Simulation summary

When ordered W0.25Mo0.75SeTe (P3m1, #156) (+3.38% shear strain between [1-100] and [11-20]) is calculated with r²SCAN+D3(BJ), the mean distance to the nearest neighbour is 2.611 Å, the shortest distance from Se to its first shell of neighbours is 2.535 Å and the longest distance from Se to its first shell of neighbours is 2.568 Å.
When AlW2 (I4/mcm, #140) (on the lattice of Nb2Al) is calculated with r²SCAN+rVV10, the density of states within about 0.2 eV of the Fermi level is 0.724 states/eV per atom.